Formula & System & Method & Remark & O 1s XPS binding energy shift vs. the mean over O atoms in the defect-free film [eV] \\
\hline
melt-quenched amorphous InGaZnO$_{4}$ (quench rate 270 K/ps) & O atom (neighbours Ga at 1.99 Å (which has 5 O), In at 2.07 Å (5 O), In at 2.07 Å (4 O); 3.12 Å from the defect) at an O vacancy holding one H (charge +1; as H on metal; the missing O was bonded to 2 In, 1 Ga and 1 Zn; nearest metals In at 2.0 Å, Zn at 2.2 Å, In at 2.8 Å, Ga at 3.3 Å and Ga at 3.5 Å) & r²SCAN ΔSCF & not checked against measurements; a learned potential made the glass; includes a lasting rearrangement of the glass; without the cell's charged background, about 0.2 eV higher per unit of positive charge & -0.11 \\